| Compound | Symmetry | System | Theory | Work function Φ [eV] |
|---|---|---|---|---|
| hexagonal Th5CoSb3(10-10) surface | P6_3/mcm, hexagonal | - | r2SCAN+rVV10 | 3.78 |
| MgSn | P4/mmm | (211) surface | r2SCAN | 3.85 |
| orthorhombic NdNiSi2(131) surface | Cmcm, orthorhombic | NSP calculation | r2SCAN | 3.77 |
| tetragonal TaAl(110) surface | P4/mmm, tetragonal | - | r2SCAN | 4.13 |
| cubic RuAuBe2(110) surface | Fm-3m, cubic | - | r2SCAN+rVV10 | 5.05 |
| Au2ZnAl2 | Pmmn | (013) surface | r2SCAN | 4.29 |
| hexagonal Pd2InTe(11-22) surface | P-6m2, hexagonal | - | r2SCAN | 4.60 |
| orthorhombic Ca3Ag6In5(123) surface | Immm, orthorhombic | - | r2SCAN | 3.84 |